monoclinic MgPt₅Pd₂ [No. 12], indium substitutional on palladium (InPd), 1 out of 8 by PET-OMat-S (machine-learned potential) -> ΔE_sub -1.14 eV